{"formula": "orthorhombic BeHgS2", "sg": "Pmn2_1, orthorhombic", "case": "(100) surface, d_slab = 5.5 Å", "xc": "HSE06", "calculated band gap [eV]": 3.0}
{"formula": "monoclinic CaY3Zr2N6", "sg": "C2/m, monoclinic", "xc": "optB88-vdW", "D(E) averaged from about 0.4 eV below to about 0.4 eV above E_F [states/eV per atom]": 0.147}
{"formula": "cubic Fr2MoCl6", "sg": "Fm-3m, cubic", "case": "neutral V_Cl, calculated in a cell of 36 atoms", "xc": "r2SCAN", "spin polarization P close to the Fermi level [%]": 99.99, "net μ_spin per cell [μ_B]": 9, "maximum local spin moment [μ_B]": 1.910}
{"formula": "monoclinic Cs2K2OsO4", "sg": "C2/m, monoclinic", "case": "(010) surface, d_slab = 12.8 Å", "xc": "r2SCAN", "valence band maximum below the vacuum level [eV]": 2.4}
{"formula": "tetragonal Be2Zn2STe3", "sg": "P-4m2, tetragonal", "case": "In_Be, 1 in every 8 substituted", "xc": "PBEsol", "remark": "doubtful", "net μ_spin per cell [μ_B]": 0.090, "maximum local spin moment [μ_B]": 0.016}
{"formula": "4H-NbSe2", "sg": "P-6m2", "case": "Cd substituting for Nb (site 3 of 3), 1 in 12", "xc": "r2SCAN", "remark": "doubtful: it includes the strain energy of another functional's geometry", "ΔE_sub [eV]": 3.2}
{"formula": "trigonal Y3NiIn2Ga3", "sg": "P31m, trigonal", "case": "Al_Ga, 1 in every 9 substituted", "xc": "HSE06", "D(E) averaged from about 0.4 eV below to about 0.4 eV above E_F [states/eV per atom]": 0.287}
{"formula": "Cu2CdSnSe2Te2", "sg": "Fmm2", "case": "Ag substituting for Cu, 1 in 8", "xc": "r2SCAN", "D(E) averaged from about 0.4 eV below to about 0.4 eV above E_F [states/eV per atom]": 0.123}